the (010) Ir3 Y2 Zr5 surface (Cmc2_1, #36) was studied in r²SCAN, where its Ead of H using r²SCAN equals -0.904 eV.